Calculated properties

DFT (r2SCAN) run on Mn5NiV6 (Immm) finished: nearest neighbours (V–Mn) = 2.54 Å, nearest neighbours (V–Ni) = 2.56 Å
r2SCAN+rVV10 run on C2H9ClFeN3O3S (P-1) finished: nearest neighbours (O–H) = 0.98 Å, nearest neighbours (N–H) = 1.04 Å, nearest neighbours (C–H) = 1.09 Å, nearest neighbours (O–N) = 1.17 Å, nearest neighbours (Fe–N) = 1.63 Å, nearest neighbours (C–S) = 1.83 Å